Calculated properties

| Formula | Space group | Theory | E_form [eV per atom] |
|---|---|---|---|
| CuAu2Zn | I-4m2, tetragonal | r²SCAN+rVV10 | -0.14 |